Simulation summary

| compound | space group | method | density of electronic states g(E) within roughly 0.2 eV on either side of the Fermi level [states/eV per atom] | G_Hill [GPa] | modulus of elasticity (Hill average) [GPa] | C11 [GPa] | C12 [GPa] | C13 [GPa] |
|---|---|---|---|---|---|---|---|---|
| Nb3CN2 | P-6m2, hexagonal | GGA-PBE | 0.415 | 182.8 | 454.9 | 528.6 | 196.1 | 118.2 |